Simulation summary

An O substitutional in C (carbon) (Fd-3m) (q = +1, spin S = 1/2) was studied in PBEsol (partly with r2SCAN force constants) + T-matrix (remark: not checked against measurements; leaves out scattering by the defect's spin or reorientation; from a small supercell, whose images affect the defect strongly), where its lowest resonant phonon-scattering frequency (sharp or broad, from the scattering phase shifts) equals 14 THz.